Task: estimate the r²SCAN result for Sr7HfB6O18 [R-3].
Answer: mean atomic volume 13.3 Å³ per atom

Q: What does HSE06 give for the (100) surface of Ba2YInTe5 [Cmc21] (ending in Ba2YInTe5 over Ba2YInTe5, from the bulk band edges)?
A: The E_vac − E_VBM is 5.00 eV.

Q: What does r²SCAN with HSE06 band edges give for interstitial magnesium (Mg_{i}) in MgSb2O4 [P4_2/mbc] (optimal growth conditions for forming the defect) (remark: further charges may be stable)?
A: The formation energy at the VBM for charge state +2 is 0.39 eV and the formation energy at the VBM for charge state +1 is 2.34 eV.

Q: What does DD-RSH-CAM give for substitutional tin on the indium site (Sn_{In}) in InTm2Na3Se6 [C2/m] (remark: 4f levels left out)?
A: The (0/+1) thermodynamic transition level above the valence band edge is 1.56 eV, the (0/+1) thermodynamic transition level below the conduction band edge is 1.12 eV, the (−1/0) thermodynamic transition level above the valence band edge is 1.62 eV and the (−1/0) thermodynamic transition level below the conduction band edge is 1.05 eV.